* Cr3Si-type Mo₃Al: HSE03 electronic DOS in a window of about ±0.4 eV centered on the Fermi energy 0.383 states/eV per atom
* Ge5Si [P21/m], (100) surface, 13.8 Å film, hydrogen-capped: WC theoretical smallest direct gap 0.970 eV
* cubic Pt₃Bi₂Se₂ [No. 199], Sn_Pt, 1 in 12: PET-OMat-S (machine-learned potential) ΔE_sub 1.05 eV
* tetragonal thorium nitride iodide [No. 129]: TASK (remark: doubtful) reciprocal of the direction-averaged inverse hole effective mass 1.071 mₑ